## ZnRh9Nb2 (P4/mmm, tetragonal)
PET-OMat-S (machine-learned potential) results
elastic modulus C44: 143.4 GPa
Voigt-Reuss-Hill Poisson ratio ν_VRH: 0.287

## SnHf5Sb2 (I4/mcm, tetragonal)
SevenNet-l3i5 (machine-learned potential) results
elastic modulus C44: 26.59 GPa
Voigt-Reuss-Hill Poisson ratio ν_VRH: 0.371
isotropic aggregate VP: 3.731 km/s
shear sound speed (polycrystalline): 1.691 km/s
Debye temperature (elastic): 203.2 K

## FrNa2AsS4 (I-42m)
PET-MAD-S 1.6 (machine-learned potential) results
elastic modulus C44: 2.28 GPa
Voigt-Reuss-Hill Poisson ratio ν_VRH: 0.389
isotropic aggregate VP: 3.069 km/s
shear sound speed (polycrystalline): 1.310 km/s
Debye temperature (elastic): 142.6 K

## NiTiSrAs2 (I-4m2, tetragonal)
MACE-MPA-0 (machine-learned potential) results
elastic modulus C44: 20.49 GPa
Voigt-Reuss-Hill Poisson ratio ν_VRH: 0.314
isotropic aggregate VP: 4.386 km/s
shear sound speed (polycrystalline): 2.282 km/s
Debye temperature (elastic): 277.5 K

## Ni8PtFe6Mn (I4mm, tetragonal)
SevenNet-0 (machine-learned potential) results
elastic modulus C44: 70.03 GPa
Voigt-Reuss-Hill Poisson ratio ν_VRH: 0.357

## ordered Mg0.25Zn0.75Se0.75Te0.25 (P3m1, trigonal)
PET-OMAD-S (machine-learned potential) results
elastic modulus C44: 17.23 GPa
Voigt-Reuss-Hill Poisson ratio ν_VRH: 0.326
isotropic aggregate VP: 4.089 km/s
shear sound speed (polycrystalline): 2.077 km/s
Debye temperature (elastic): 237.9 K

## Fe3CrNb2 (P63/mmc, hexagonal)
MACE-MPA-0 (machine-learned potential) results
elastic modulus C44: 48.17 GPa
Voigt-Reuss-Hill Poisson ratio ν_VRH: 0.349
isotropic aggregate VP: 5.347 km/s
shear sound speed (polycrystalline): 2.575 km/s
Debye temperature (elastic): 363.1 K

## PtFeTi2Sb2 (I-42d, tetragonal)
MACE-MPA-0 (machine-learned potential) results
elastic modulus C44: 43.84 GPa
Voigt-Reuss-Hill Poisson ratio ν_VRH: 0.360
isotropic aggregate VP: 5.001 km/s
shear sound speed (polycrystalline): 2.338 km/s
Debye temperature (elastic): 298.4 K